MAX-phase CGeV2 by r2SCAN, from the optical spectrum -> ω_p,intra 4.16 eV
Zr4AlN2 in Cmcm by a learned potential, quasi-harmonic to first order, on a structure that the potential relaxed and DFT didn't -> MLIP-predicted CLTE at T = 300 K, averaged over the three axes 6.4 ppm/K, average coefficient of linear thermal expansion between 300 and 1000 K from a machine-learned interatomic potential 7.3 ppm/K, average Grüneisen parameter at 300 K from a machine-learning potential 1.47, constant-volume temperature derivative of pressure at 300 K from a machine-learned force field 3.27 MPa/K, linear thermal expansion coefficient along the a axis at 300 K from a machine-learning potential 6.6 ppm/K, b-axis CTE at 300 K (ML potential) 6.5 ppm/K
Li11Mn13O32 in C2/m by r2SCAN+U -> mass density 4.03 g/cm^3, formation energy ΔE_cp relative to the most competing phases 24 meV atom⁻¹, electronic DOS g(E_F) 0.17 per eV per atom
Mg2OS in Pmmn, No. 59 by HSE06 -> calculated direct gap E_g^dir 4.39 eV, mass density 2.90 g/cm^3, formation energy ΔE_cp relative to the most competing phases 62 meV atom⁻¹